First-principles data

With DFT (LDA), we obtain for a neutral vacant Ir site (VIr) in MoIrSi (Pnma) (24-atom cell, μi = μi(pure element)) (remark: doubtful: it includes the strain energy of another functional's geometry) an E_form of 2.44 eV. With DFT (r2SCAN), we obtain for a neutral vacant Si site (VSi) (site 1 of 5) in ordered Si0.5Ge0.3Sn0.2 (Imm2) (30-atom cell, μi = μi(pure element)) an E_form of 1.91 eV. With DFT (PBEsol), we obtain for a neutral vacant Ni site (VNi) in Ir3Ni (P4/mmm) (supercell size: 32 atoms, chemical potential limit: Ir-rich) an E_form of 1.94 eV. Calculations on a neutral Sn-on-Ti antisite (SnTi) in WTi2SnS8 (C2/m) (36-atom cell, μi = μi(pure element)) with rev-vdW-DF2 (remark: doubtful: it includes the strain energy of another functional's geometry) yield an E_form of 3.42 eV. With PET-OMat-S+D3(BJ) (machine-learned potential), we obtain for a neutral vacant S site (VS) (site 8 of 8) in Hf2TiSnS8 (P3m1) (36-atom cell, μi = μi(pure element)) an E_form of 3.73 eV. With r2SCAN+rVV10, we obtain for a neutral Co-on-Mg antisite (next to 12 Co, 3 Mg and 1 Nb) in Mg3NbCo8 (P3m1) (36-atom cell, from the pure elements) (remark: doubtful: it includes the strain energy of another functional's geometry) an E_form of 0.52 eV. Calculations on a neutral vacant O site (VO) (site 1 of 2) in H3CuZnO3Cl (P2_1/m) (36-atom cell, μi = μi(pure element)) with hybrid DFT (HSE06) (remark: doubtful: it includes the strain energy of another functional's geometry) yield an E_form of 3.81 eV. Calculations on a neutral native Zr interstitial (Zr(i)) in Zr2Ga (P6_3/mmc) (supercell size: 36 atoms, chemical potential limit: Ga-rich) with TM (remark: doubtful: it includes the strain energy of another functional's geometry) yield an E_form of 5.16 eV. With DFT (r2SCAN), we obtain for a neutral vacant As site (VAs) in YScAsSe (R3m) (28-atom cell, μi = μi(pure element)) an E_form of 4.15 eV. Calculations on a neutral vacant Ge site (VGe) (site 1 of 2) in GeSi5 (R3) (supercell size: 48 atoms, chemical potential limit: Si-rich) with DFT (r2SCAN) yield an E_form of 3.97 eV. Calculations on a neutral vacant Ti site (VTi) (site 3 of 3) in Ti5Ga2N3 (R-3m) (40-atom cell, μi = μi(pure element)) with r2SCAN+SOC (remark: doubtful: it includes the strain energy of another functional's geometry) yield an E_form of 3.00 eV. With r2SCAN+SOC, we obtain for a neutral vacant Hf site (VHf) in a sheet of Hf2TiTe6 (27-atom cell, μi = μi(pure element)) (remark: doubtful: it includes the strain energy of another functional's geometry) an E_form of 4.79 eV. Calculations on a neutral vacant In site (VIn) in ordered In0.8Ga0.2P (I-4) (30-atom cell, μi = μi(pure element)) with DFT (r2SCAN) yield an E_form of 4.70 eV. With MS0, we obtain for a neutral vacant Ta site (VTa) (site 3 of 7) in ordered Ta0.8125Nb0.1875 (Amm2) (supercell size: 32 atoms, chemical potential limit: Ta-rich) (remark: doubtful: it includes the strain energy of another functional's geometry) an E_form of 3.14 eV. Calculations on a neutral Ga vacancy (8-fold site) in Ca2Pt4AgGa3 (P-4m2) (30-atom cell, from the pure elements) with hybrid DFT (HSE06) (remark: doubtful: it includes the strain energy of another functional's geometry) yield an E_form of 1.55 eV. Calculations on a neutral vacant Sn site (VSn) in Sr3PdSn3Bi2 (P31m) (27-atom cell, μi = μi(pure element)) with DFT (r2SCAN) yield an E_form of 0.43 eV. Calculations on a neutral Ca vacancy in CaPdAs2 (P21/m) (32-atom cell, from the pure elements) with DFT (PBEsol) (remark: doubtful) yield an E_form of 3.47 eV. With TM, we obtain for a neutral vacant Se site (VSe) in ordered CdS0.25Se0.5Te0.25 (Amm2) (32-atom cell, μi = μi(pure element)) (remark: doubtful: it includes the strain energy of another functional's geometry) an E_form of 2.39 eV. With SevenNet-0 (machine-learned potential), we obtain for a neutral vacant Se site (VSe) (next to 1 Hf and 2 Ta) in Hf3TaS2Se6 (P2/m) (36-atom cell, μi = μi(pure element)) (remark: doubtful: it includes the strain energy of another functional's geometry) an E_form of 2.13 eV. Calculations on a neutral vacant S site (VS) (next to 2 Mo and 1 Ta) in a sheet of TaMo2S6 (27-atom cell, μi = μi(pure element)) with DFT (LDA) (remark: doubtful: it includes the strain energy of another functional's geometry) yield an E_form of 3.12 eV. Calculations on a neutral F interstitial in CsRbHgF6 (P3m1) (27-atom cell, from the pure elements) with DFT (r2SCAN) (remark: doubtful: the cells may differ in a second way, such as a distortion that only some of them made, so their differences needn't come from the stated change) yield an E_form of 0.12 eV. Calculations on a neutral native O interstitial (O(i)) in La6ZrO12 (R-3) (38-atom cell, μi = μi(pure element)) with hybrid DFT (HSE06) (remark: doubtful: it includes the strain energy of another functional's geometry) yield an E_form of -0.02 eV. With MACE-MPA-0 (machine-learned potential), we obtain for a neutral Zn interstitial in Mg3Y3AgCuZn (P-6) (27-atom cell, from the pure elements) (remark: doubtful: a label or description may not fit the structure that was computed) an E_form of 0.65 eV. With mBEEF, we obtain for a neutral Se-on-Te antisite (site 4 of 5) in InSb3SeTe5 (R3m) (40-atom cell, from the pure elements) (remark: doubtful: it includes the strain energy of another functional's geometry) an E_form of -0.13 eV. With hybrid DFT (HSE06), we obtain for a neutral Zr-on-Hf antisite (ZrHf) in HfZr2N3 (P-6m2) (48-atom cell, μi = μi(pure element)) (remark: doubtful: it includes the strain energy of another functional's geometry) an E_form of -0.13 eV. Calculations on a neutral vacant Li site (VLi) in LiBa2PtO6 (Fm-3m) (40-atom cell, μi = μi(pure element)) with DFT (r2SCAN) yield an E_form of 5.09 eV. Calculations on a neutral H interstitial in Zr5Ag (P4/mmm) (24-atom cell, Ag-rich) with DFT (LDA) (remark: doubtful: it includes the strain energy of another functional's geometry) yield an E_form of -1.02 eV. With DFT (r2SCAN), we obtain for the neutral B interstitial (B(i)) in ScRh3C (Pm-3m) (35-atom cell, μi = μi(pure element)) an E_form of 1.66 eV. With hybrid DFT (HSE06), we obtain for a neutral vacant La site (VLa) in LaNi2Al3 (P6/mmm) (36-atom cell, μi = μi(pure element)) (remark: doubtful: it includes the strain energy of another functional's geometry) an E_form of 4.85 eV. Calculations on a neutral vacant Hf site (VHf) in HfRh2Zn (P4/mmm) (32-atom cell, μi = μi(pure element)) with DFT (r2SCAN) yield an E_form of 3.93 eV. With MACE-MPA-0 (machine-learned potential), we obtain for a neutral native Bi interstitial (Bi(i)) in Sc5SbBi4 (Immm) (30-atom cell, μi = μi(pure element)) an E_form of 3.18 eV. Calculations on a neutral native Sc interstitial (Sc(i)) in ScGe (Pnma) (supercell size: 32 atoms, chemical potential limit: Sc-rich) with DFT (PBEsol) yield an E_form of 4.38 eV.